revPBE+D3 run on monoclinic GeSiO4 (P2_1/c), (010) facet, 6.6-Å-thick slab finished: IP = 8.15 eV
WC run on HfSiC2 (P3m1), (11-20) surface, 6.7 Å film finished: IP = 3.80 eV
r2SCAN meta-GGA run on In4Te3S, 2D form (remark: doubtful) finished: IP = 5.74 eV
PBE+D3(BJ) run on MoSTe (P3m1), sheet, 2 layers (remark: doubtful) finished: IP = 5.87 eV
GGA-PBE run on monoclinic InGaPAs (Cm), (010) facet, 4.1-Å-thick slab finished: IP = 5.18 eV
rev-vdW-DF2 run on monoclinic WMoS3Se (Cm), 2D form, 2-layer slab (remark: doubtful) finished: IP = 5.85 eV
PW91 run on zinc blende boron nitride, (110) facet, 3.8-Å-thick slab finished: IP = 6.29 eV
GGA-PBEsol run on brookite titania, (010) facet, 13.8-Å-thick slab finished: IP = 7.78 eV [expt.: TiO2 (anatase, I41/amd): ionisation energy 7.3 eV (valence band maximum relative to vacuum)]
RPBE run on monoclinic GeSiN2O (P2_1), (100) facet, 9.7-Å-thick slab finished: IP = 6.63 eV
DFT-LDA run on chalcopyrite cadmium silicon arsenide, (110) facet, 8.5-Å-thick slab finished: IP = 5.19 eV
optB88-vdW run on W2MoS3Se3 (Cm), sheet, 2 layers (remark: doubtful) finished: IP = 5.55 eV
WC run on rhombohedral In2CS (R3m), (11-20) facet, 7.7-Å-thick slab finished: IP = 4.90 eV